An oxygen–nitrogen defect pair (O(i)–N(i)) in diamond cubic silicon (charge +1, Cs symmetry, local vibrational mode: the 6th highest of 6) was studied in r2SCAN, where its isotopic shift in harmonic frequency on replacing the defect's ¹⁴N with ¹⁵N equals -0.4 cm⁻¹ and its change in harmonic vibrational frequency upon ¹⁸O labeling of the ¹⁶O atom of the defect equals -7.6 cm⁻¹.
A carbon–carbon defect pair (C(i)–C(Si)) in 4H-silicon carbide (4H polytype, charge +1, Cs symmetry, local vibrational mode: the highest of 7, shared by the defect's C and C) was studied in r2SCAN, where its harmonic vibrational frequency shift on substituting ¹³C for both ¹²C atoms of the defect equals -55.0 cm⁻¹.
A hydrogen–zirconium defect pair (H(i)–Zr(Al)) in alpha-alumina (charge -1, C3 symmetry, local vibrational mode: the highest of 2, mainly a stretch of Zr-H) was studied in r2SCAN, where its H→D isotope shift of the defect's harmonic vibrational frequency equals -667.5 cm⁻¹ and its H/D wavenumber ratio in the harmonic approximation on deuteration of the defect equals 1.404.
Within r2SCAN, Al on Si's site next to C on Si's site in beta-Si3N4 (space group P63/m) (charge -1, Cs symmetry, local vibrational mode: the highest of 2, in a phonon gap) (remark: its lab check passed, but had no case like this) is found to have a Δω_harm (¹²C→¹³C at defect C) of -6.1 cm⁻¹.
Within r2SCAN, a nitrogen–nitrogen defect pair (N(i)–N(i)) in m-hafnium oxide (charge +4, Ci symmetry, local vibrational mode: the 5th highest of 5, shared by the defect's N and N) (remark: its lab check passed, but had no case like this; may lie within the host's longitudinal optical band) is found to have a change in harmonic vibrational wavenumber upon ¹⁵N labeling of both ¹⁴N atoms in the defect of -23.1 cm⁻¹.